Computed values

With DFT (LDA), we obtain for few-layer WS2 (N = 3) in the AbA CaC AbA configuration (registry given bottom first, anions in caps) (remark: not checked against measurements; the LDA lacks long-range dispersion) an interlayer adhesion energy per interface of 12.11 meV/Å^2.

With r²SCAN+rVV10, we obtain for a 5-layer stack of MoS2 in AbA CaC AbA BcB CbC stacking (registry given bottom first, anions in caps) (remark: not checked against measurements) an interlayer adhesion energy per interface of 22.19 meV/Å^2, a potential step ΔV (upper minus lower vacuum) of -57.7 mV and a vertical electric polarisation P_2D (upwards taken as positive) of -0.511 pC/m.

With DFT (LDA), we obtain for a stack of α-In2Se3 (fourfold side down), α-In2Se3 (fourfold side down) and α-In2Se3 (fourfold side up) (bottom to top) in AbBcA BaAcB AcBbA stacking (registry given bottom first, anions in caps) (remark: not checked against measurements; rough, as the gap is nearly or fully closed; the LDA lacks long-range dispersion) an interlayer adhesion energy per interface of 11.94 meV/Å^2.

Calculations on a 5-layer stack of WSe2 in AbA CaC AcA CbC BcB stacking (sites lettered from the bottom, anions in capitals) with DFT (LDA) (remark: not checked against measurements; the LDA lacks long-range dispersion) yield an interlayer adhesion energy per interface of 12.93 meV/Å^2.